Calculated properties

Task: estimate the r2SCAN result for Ga<sub>5</sub>Rh<sub>2</sub>Co<sub>2</sub>Li<sub>2</sub> (space group #63) (remark: the magnetic order is undecided).
Answer: largest site-resolved magnetic moment 1.71 Bohr magnetons, volume magnetization μ<sub>0M</sub> 0.26 T, absolute DOS spin polarization at E<sub>F</sub> 33 % and energy of the lowest non-ferromagnetic order relative to the ferromagnetic state 1 meV per magnetic atom